compound, space group, system, functional, remark, ground-state Bader charge of As [e], shift in the QTAIM atomic charge of As from its value in the defect-free crystal [e]
zinc-blende GaAs, F-43m, "Cu on Ga's site next to a vacancy of As, charge -1, atom: As with 1 Cu at 2.30 Å and 3 Ga at 2.41 to 2.43 Å, 2.3 Å from the defect", r2SCAN, the vacancy's electrons may be shared out unevenly, -0.61, 0.06